r2SCAN-D4//PBE0-D3(BJ) run on gas-phase reaction Rh(Me-amd)(CO)2 + H2 → RhH(CO)2 + HMe-amd, Me-amd: N,N'-dimethylacetamidinato (remark: not checked against measurements) finished: reaction enthalpy at 298 K = 136.7 kJ/mol
r2SCAN+rVV10//PBE0-D3(BJ) run on gas-phase reaction W(C6H6)2 → W(cyclo[CCHCHCHCHCH])(C6H6) + H (remark: not checked against measurements) finished: reaction enthalpy at 298 K = 386.9 kJ/mol
RPBE//PBE0-D3(BJ) run on gas-phase reaction ScBr3 → ScBr2 + Br (remark: not checked against measurements) finished: reaction enthalpy at 298 K = 408.2 kJ/mol
optB88-vdW//PBE0-D3(BJ) run on the gas-phase reaction Hf(CH3O)(MeCp)2(CH3) → Hf(HCHO)(MeCp)2 + CH4 (remark: not checked against measurements) finished: reaction enthalpy at 298 K = 98.8 kJ/mol
r2SCAN-D4//PBE0-D3(BJ) run on gas-phase reaction RuF3 + H2 → RuHF2 + HF (remark: not checked against measurements) finished: reaction enthalpy at 298 K = -33.2 kJ/mol
r2SCAN+rVV10//PBE0-D3(BJ) run on gas-phase reaction WOCl3 → WCl3 + O (remark: not checked against measurements) finished: reaction enthalpy at 298 K = 692.0 kJ/mol
ωB97M-V//PBE0-D3(BJ) run on gas-phase reaction Mo(NtBu)2(NMe2)2 + H2O → Mo(NtBu)2(NMe2)(OH) + HNMe2 (remark: not checked against measurements) finished: reaction enthalpy at 298 K = -18.5 kJ/mol, ΔG_r at 298 K and 1 bar = -26 kJ/mol, ΔG_r at 500 K and 1 bar = -33 kJ/mol, ΔG_r at 700 K and 1 bar = -40 kJ/mol
optB88-vdW//PBE0-D3(BJ) run on gas-phase reaction HI → H + I (remark: not checked against measurements) finished: reaction enthalpy at 298 K = 295.9 kJ/mol